{"compound": "Ca-Pt-Zn compound Ca3PtZn8", "space_group": "R-3m", "system": "substitutional copper on the zinc site (6-fold site), 1 of 32 replaced", "method": "r²SCAN+SOC", "density of states within about 0.4 eV of the Fermi level [states/eV per atom]": 0.408}
{"compound": "Mg-Au-Bi compound Mg2Au3Bi", "space_group": "P4/mmm", "system": "(101)-oriented surface, d_slab = 12.7 Å", "method": "r²SCAN+SOC", "work function [eV]": 3.80}